DFT results

Formula; Space group; Theory; Result
K2SbF5; Cmcm; hybrid DFT (HSE06); "high-frequency relative permittivity 2.24; RI 1.50; n_max − n_min 0.059; sub-bandgap reflectance 0.040; electronic dipole polarizability 9.46 Å³ per formula unit"
HgBeTe2; Pmc21; r2SCAN+rVV10 and r2SCAN; "elastic constant C11 78.2 GPa; elastic constant C12 36.8 GPa; elastic constant C13 26.0 GPa; elastic constant C22 87.3 GPa; elastic constant C23 31.5 GPa; elastic constant C33 106 GPa"
Sr3EuRhO6; R-3c; DFT (r2SCAN); "u_rms of O along c at 298 K 0.076 Å; root mean square atomic displacement (O, ⊥ c, 298 K) 0.086 Å"
beta-Ge3N4; P63/m; DFT (r2SCAN); "temperature derivative of thermal pressure in the a direction at 300 K 0.90 MPa/K; thermal pressure slope ∂Pth/∂T along b at 300 K 0.90 MPa/K; c-axis thermal pressure coefficient at 300 K 1.1 MPa/K"